Calculations on cubic Heusler Mn3Ga with PBEsol+DMFT (remark: not the ground state) yield a maximum PM-phase persistent d-shell moment of 3.021 μ_B and a max. d-shell μ_inst of 3.328 μ_B.
Calculations on HfSeS (space group P2/m) with r²SCAN+rVV10 yield a mixing energy relative to HfS2 and HfSe2 in the P-3m1 structure of 3.646 meV atom⁻¹.
Calculations on Mo2GeSi3 (space group Amm2) with DFT-r2SCAN yield a density of states within about 0.2 eV of the Fermi energy of 0.074 states/eV per atom.
With DFT-r2SCAN, we obtain for CaMgCd2O4 (space group Cmmm) an E_form of -2.12 eV atom⁻¹.
With HSE12, we obtain for ordered Sn0.6Ge0.1Si0.3 (space group #160) a calculated energy gap of 0.00 eV.
With DFT-PBEsol, we obtain for ordered Ga0.4Al0.6Sb (space group #119) an E_form of -0.12 eV atom⁻¹.
Calculations on ordered In0.4Ga0.6N (space group #119) with DFT-PBEsol (remark: without LO-TO splitting) yield a highest phonon wavenumber at q = 0 (without LO–TO splitting) of 653 cm^-1.
With PET-OMat-S (machine-learned potential), we obtain for CuScGeS4 (space group I-4) an E_form of -0.80 eV atom⁻¹.
Calculations on ordered Mg0.6Zn0.4Te (space group #119) (uniaxially strained by +1.5% along [001]) with DFT-PBEsol yield an ε(0) of 9.4.
Calculations on Nb1 Ni1 P2 (space group #194) with DFT-r2SCAN yield a bulk resistivity at room temperature of 16.4 uOhm cm.
With DSH, we obtain for F1 K2 O3 Sb1 (space group #107) a calculated energy gap of 5.08 eV.
Calculations on NaLiSO4 (space group I-4) with DFT (LDA) yield a c33 of 50.50 GPa, a c44 of 7.25 GPa, a Poisson's ratio ν_H in the Hill approximation of 0.413, a speed of sound (longitudinal, polycrystalline) of 5.050 km/s, an aggregate shear-wave velocity V_S of 1.944 km/s and a Debye temperature from elastic constants of 281.2 K.